| Compound | Space group | Method | Result |
|---|---|---|---|
| ClF6 | Im-3m | DFT-r2SCAN | maximum local moment m_max 0.14 μ_B; spontaneous magnetization 0.00 T; absolute value of the spin polarization at EF 0.00 % |
| PdCrSe3 | P-31m | r2SCAN+rVV10 | maximum local moment m_max 2.80 μ_B; spontaneous magnetization 0.00 T; absolute value of the spin polarization at EF 0.00 %; energy by which FM order is favored over the best competing order -7 meV per magnetic atom |